DFT results

Formula & Symmetry & Case & Method & Remark & Binding energy of interstitial P to the vacancy (positive if they attract, without zero-point energy) [eV] & Binding energy of interstitial P to the vacancy (positive if they attract, with zero-point energy) [eV] \\
\hline
CoSi & No. 198 & P bound to the Co vacancy, P with 6 Co and 4 Si neighbors, one Si leaving its site to form the antisite Si_Co & r²SCAN & not checked against measurements & 3.38 & 3.39 \\